Computed values

Compound	Space group	Functional	States at the Fermi level [per eV per atom]
MgCu6Ge2	P4/mmm	DFT-r2SCAN	0.28
intermetallic MgRh$_2$Ga	Fm$\bar{3}$m	DFT-r2SCAN	0.28
Y$_4$Mg$_2$C (yttrium magnesium carbide)	Cmmm	DFT-r2SCAN	0.45
intermetallic PdPt$_4$Au$_2$	Cmmm	DFT-r2SCAN	1.15
CuTi$_4$C$_2$S	P$\bar{6}$m2	DFT-r2SCAN	0.46
intermetallic Ti$_3$Nb$_2$Rh$_2$	I4/mmm	DFT-r2SCAN	0.73
Ho$_6$MnTe$_2$ (holmium manganese telluride)	P$\bar{6}$2m	r2SCAN+rVV10	0.48
La$_3$Pt$_8$Ge (lanthanum platinum germanide)	R3m	DFT-r2SCAN	0.46
intermetallic Sr$_3$Pt$_3$Ga$_8$	Immm	DFT-r2SCAN	0.23
La3Pt3In8	C2/m	DFT-r2SCAN	0.40
SrNbO$_3$ (strontium niobium oxide)	I4/mcm	DFT-r2SCAN	0.25
IrPd2Sb6	P-31m	DFT-r2SCAN	0.40
intermetallic Sr$_3$Ca$_2$Al$_9$	R$\bar{3}$m	DFT-r2SCAN	0.38
intermetallic CeNi$_5$Sn	P6$_3$/mmc	DFT-r2SCAN	0.73
LaFe$_4$B (lanthanum iron boride)	P6/mmm	DFT-r2SCAN	0.59
Ca5YTe6	C2/m	r2SCAN+rVV10	0.24
pyrite-type ruthenia	-	DFT-r2SCAN	0.41
intermetallic La$_5$Ir$_3$In$_2$	I2$_1$3	DFT-r2SCAN	1.11
RbNa$_2$Te$_4$ (rubidium sodium telluride)	C2/c	r2SCAN+rVV10	0.34
Y$_5$Ga$_2$Si$_2$ (yttrium gallium silicide)	Cmce	DFT-r2SCAN	0.84
intermetallic PdAuAl$_2$	P4/mmm	DFT-r2SCAN	0.21
V$_3$S$_2$ (vanadium sulfide)	I4/mmm	r2SCAN+rVV10	0.61
Pd$_3$VSe$_4$ (palladium vanadium selenide)	P$\bar{4}$3m	r2SCAN+rVV10	0.96
Tl4MnI7	P21/m	r2SCAN+U+rVV10	0.26
intermetallic Co$_6$NiRh	Amm2	DFT-r2SCAN	0.85
intermetallic LaIrZn	Pnma	DFT-r2SCAN	0.50
intermetallic La$_3$AuZn$_2$	P4/mmm	DFT-r2SCAN	0.80
intermetallic YPdGa$_4$	Cmcm	DFT-r2SCAN	0.26
Sr$_2$Ga$_3$Al$_4$Si (strontium gallium aluminum silicide)	P$\bar{4}$m2	DFT-r2SCAN	0.20
intermetallic Ag$_4$InBi	F$\bar{4}$3m	DFT-r2SCAN	0.29
intermetallic VWRu	P4/nmm	DFT-r2SCAN	0.59
BaAgMnSe$_3$ (barium silver manganese selenide)	P2$_1$/m	DFT-r2SCAN	0.25